DFT results

| Compound | System | Functional | Remark | Result |
|---|---|---|---|---|
| CH3C(CH)CH(ads) on W(110) | - | RPBE//rev-vdW-DF2 | the same calculation in rev-vdW-DF2 missed its lab check | formation energy (against CH4(g) and H2(g)) 3.26 eV |
| Ba-doped tetragonal (P42/nmc) HfO2 with Ba on 3.12% of cation sites and compensating vacancies on 1.56% of O sites | epitaxially strained to the (111) plane of the polar phase at +3% biaxial strain, in its own lowest-energy orientation, single Hf31BaO63 SQS | r2SCAN+rVV10 | not checked against measurements; the tetragonal cell is distorted, and is tetragonal only on average | shortest edge of the pseudocubic cell 5.123 Å; middle edge of the pseudocubic cell 5.142 Å; longest edge of the pseudocubic cell 5.232 Å |
| N in place of O at the 180° domain wall on (010) in polar orthorhombic (Pca21) HfO2 | with the tetragonal pattern kept and the polar layers in register, charge -1, defect at (0.25, 0.75, 0.25) of the non-polar parent's cell, 3-fold O site, one defect per 53 Å² of wall | r2SCAN+rVV10 | not checked against measurements; uncorrected for its images' field, which can attract the wall | size of its energy difference between the two domains 0.000 eV |
| wurtzite ZnO with Na on 8.33% of the cation sites and Al on 8.33% of the cation sites | stress-free, one quasi-random Zn40Na4Al4O48 cell | LDA | not checked against measurements | static permittivity perpendicular to c (at fixed strain) 9.11; static permittivity along c (at fixed strain) 9.97 |
| a-InGaZnO4 (low density, 4.75 g/cc) | Ga atom (neighbours O at 1.82, 1.84 and 1.89 Å; H at 1.64 Å; nearest metal In at 3.16 Å; 1.64 Å from the defect) at an O vacancy holding two H (charge 0; as two H on metals; the missing O was bonded to 2 In and 1 Ga; nearest metals Ga at 1.7 Å, In at 2.0 Å, In at 2.4 Å, Ga at 3.3 Å and Zn at 3.8 Å) | LAK on r2SCAN geometries | such values missed their lab check; a learned potential made the glass | quadrupole coupling C_Q of ⁷¹Ga 18.4 MHz; field-gradient asymmetry η 0.53 |
| the reaction 3 MoO2Cl2(g) + 4 H2(g) → Mo(s) + 2 MoOCl3(g) + 4 H2O(g) | - | rev-vdW-DF2 | this method missed its lab check, putting depositions too far uphill | electronic reaction energy 0.67 eV; reaction free energy with each gas at 1 bar (200 °C) 1.46 eV; reaction free energy with each gas at 1 bar (300 °C) 1.48 eV; reaction free energy with each gas at 1 bar (400 °C) 1.50 eV |
| RuAl(110) (clean surface) | Zr atom (bonded to 3 N and 5 C) of intact adsorbed ZrCp(NMe2)3, surface coverage 1.00 nm⁻² | r2SCAN ΔSCF on r2SCAN+rVV10 geometries | not checked against measurements; less sure for a transition metal in a compound | core-level Zr 3d5/2 binding-energy shift (relative to Zr bonded to 3 N and 5 C in gaseous ZrCp(NMe2)3, after adding the adsorbate-free surface's work function) -0.35 eV; initial-state part of the Zr 3d5/2 shift (relative to Zr bonded to 3 N and 5 C in gaseous ZrCp(NMe2)3, after adding the adsorbate-free surface's work function) 2.15 eV; final-state (screening) part of the Zr 3d5/2 shift (relative to Zr bonded to 3 N and 5 C in gaseous ZrCp(NMe2)3, after adding the adsorbate-free surface's work function) -2.50 eV |
| Si2N• center near the Si4O5N2/Si(001) interface | 3.7 Å into the amorphous Si4O5N2 from interface 2, total charge 0, reaction: N• + H2 → N-H + H | r2SCAN + harmonic transition-state theory | one path at one site in one model; only H's modes are counted; no tunnelling; not checked against measurements | kinetic isotope effect on the reverse rate, hydrogen over deuterium (at 125 °C) 2.1; kinetic isotope effect on the reverse rate, hydrogen over deuterium (at 400 °C) 1.8 |
| OH-terminated amorphous HfO2 (6.7 OH nm⁻²) | reaction O-H* + Ru(dmpd)2 → O-Ru(dmpd)* + Hdmpd (Ru(dmpd)2 = bis(2,4-dimethylpentadienyl)ruthenium), 1.19 nm² supercell, gas pressure 10 Pa | transition-state theory on HSE06-D3(BJ)//r2SCAN+rVV10 | r2SCAN+rVV10 missed its lab check on sticking probabilities; an approximate top, which may be no true saddle; one patch of a glass that a learned potential made; the saddle may be that of another motion | Arrhenius activation energy of the reaction from the adsorbed state (250 °C) 1.68 eV; log10 of the rate constant of the reaction from the adsorbed state in s⁻¹ (250 °C) -3.7; log10 of the reverse rate constant in s⁻¹ (250 °C) 9.8; log10 of the reaction probability per collision (250 °C) -6.1 |
| isolated neutral Ne–Bi atom pair | lowest-energy electronic solution found, head-on encounter, energy as ECM | scalar-relativistic CCSD(T) | not checked against measurements | distance of closest approach (at 300 eV) 0.777 Å; distance of closest approach (at 1000 eV) 0.543 Å; distance of closest approach (at 3000 eV) 0.3711 Å |
| Al3Ta(110) slab with one Ga atom substituted at the Ta site 1.3 Å below its Al-terminated surface | Ga displaced from the lattice site after relaxation | RPBE on rescaled rev-vdW-DF2 geometries | the same calculation in rev-vdW-DF2 missed its lab check on pure metals | substitution energy (Ga taken from gaseous GaH3 minus 3/2 H2, Ta returned to solid Ta) 0.28 eV; segregation energy (from the like site 4.0 Å deep, negative if this site is favored) -0.49 eV |
| Pca2₁ Hf0.5Zr0.5O2 with 6.25% Ce on the cation sites | (001) thin film, in-plane biaxial strain -1%, one Hf15Zr15Ce2O64 quasirandom supercell, homogeneous ferroelectric switching along the polar/spacer layer-exchange path | r2SCAN+rVV10 | this method missed its lab check; real films switch at far lower fields | intrinsic coercive field from the path's steepest slope (forward) 12.8 MV/cm; intrinsic coercive field from the path's steepest slope (backward) 12.7 MV/cm |